Ti10Mn8FeMo in I4/mmm / EV93 / calculated VBM–CBM gap 0.00 eV
rhombohedral bismuth oxyfluoride in R-3m, +3% shear strain between [1-100] and [0001] / r2SCAN+D3(BJ) / total energy per atom referenced to zero strain 1.475 meV atom⁻¹ / τ_shear 1.046 GPa
monoclinic SbGa₃S₄Te₂ in Cm / HSE06 / calculated VBM–CBM gap 1.35 eV
double perovskite GdBa₂SbO₆ / PBEsol / ΔHf -2.79 eV atom⁻¹
trigonal PbCoIrO₆ in P-31m / AM05 (remark: doubtful: it includes the strain energy of another functional's geometry) / relative energy vs. P312 ordering 56.50 meV atom⁻¹
TiBr2Cl in Ama2 / r2SCAN / DOS within ~0.2 eV of EF 0.343 states/eV per atom / largest single-site spin moment (m_max) 0.004 μ_B
rhombohedral SnTaCa₂O₆ in R3 / HSE06 (remark: doubtful: it includes the strain energy of another functional's geometry) / ΔHf -2.57 eV atom⁻¹
trigonal dizirconium carbide in P-3m1 / rMS-RPBEl / DOS within ~0.2 eV of EF 0.648 states/eV per atom / mean Fermi velocity ⟨vF⟩ 3.039 10⁵ m/s
orthorhombic Ni₅Co₄FeMn₂ in Pmm2, +3% biaxial strain in the (001) plane / MACE-MPA-0 (machine-learned potential) / total energy per atom referenced to zero strain 12.12 meV atom⁻¹ / mean biaxial stress (tension positive) 5.158 GPa
orthorhombic In₅PSb₄ in Cmmm, at 2 GPa / r2SCAN / DOS within ~0.2 eV of EF 0.432 states/eV per atom
tetragonal Ga₂CuPSe₂ in I-4m2 / HSE12s / calculated minimum direct band gap 1.507 eV / 50th-percentile optical transition energy 5.754 eV
trigonal BiBaAsO₆ in P312 / mBJ (remark: doubtful) / hole effective mass mh* harmonically averaged over directions 7.493 m_e